crystal, symmetry, case, theory, remark, ⁶⁹Ga quadrupolar coupling constant CQ [MHz], local spin population from Voronoi analysis [electrons]
wurtzite gallium mononitride, #186, "iron-arsenic pair (Fe_Ga–As_N), charge 0, spin 5/2, about C3v symmetry, nucleus: Ga with 4 N at 1.94 to 1.96 Å, 3.22 Å from the atom with the most spin, mean of 6 alike", PBEsol on HSE06 geometries, -, 5.36, 0.013
beta-gallium sesquioxide, -, "lithium-fluorine pair (Li_Ga–F_O), charge +2, spin 3/2, on the Ga site with 4 O at a mean 1.84 Å and the O site with 4 Ga at a mean 2.01 Å, about Cs symmetry, nucleus: Ga with 4 O at 1.82 to 1.89 Å, 3.55 Å from the atom with the most spin, mean of 2 alike", PBEsol on HSE06 geometries, the ground state is unsure, 19.7, -0.004